First-principles data

Task: estimate the HISS result for Heusler TiFe2Sn (+1.8% shear strain between [001] and [110]).
Answer: calculated Eg^dir 2.202 eV, E(ε) − E(0) 2.250 meV/atom and shearing stress 3.080 GPa

Task: estimate the DD-r²SCANH result for tetragonal Cs2K2Mg4SbAs3 (I4mm, tetragonal) (+1.5% biaxial strain in the (001) plane).
Answer: calculated Eg^dir 2.187 eV

Task: estimate the DFT-r2SCAN result for rhombohedral In2Al3As4Sb (R3m, rhombohedral).
Answer: calculated Eg^dir 0.804 eV

Q: What does DFT-HSE06 give for trigonal NaIrS2 (P3m1, trigonal)?
A: The calculated Eg^dir is 2.327 eV.

Q: What does DFT-r2SCAN give for MgCd2HgTe4 (Pm) (at 6 GPa)?
A: The calculated Eg^dir is 1.123 eV.

Q: What does DFT-HSE06 give for tetragonal Ge5Si (I-4m2, tetragonal) (+1.6% biaxial strain in the (001) plane)?
A: The calculated Eg^dir is 0.840 eV, the E(ε) − E(0) is 3.917 meV/atom and the direction-averaged in-plane stress σip (positive for tension) is 2.015 GPa.

Q: What does r²SCAN+D3(BJ) give for monoclinic AlTaO4 (C2/m, monoclinic) (on the lattice of GaTaO4)?
A: The calculated Eg^dir is 4.902 eV.

Task: estimate the DFT (LDA) result for trigonal ZrSSe (P3m1, trigonal) (at 3 GPa).
Answer: calculated Eg^dir 0.998 eV